Simulation summary

crystal  symmetry  method  plasma frequency [eV]  rms Fermi velocity [×10⁵ m/s]  resistivity times mean free path [×10⁻¹⁶ Ω m²]  lowest plasma frequency [eV]  highest plasma frequency [eV]  resistivity times mean free path along best axis [×10⁻¹⁶ Ω m²]
La3Ni2Zn7  #166  r2SCAN  3.27  4.05  19.6  2.85  3.47  17.5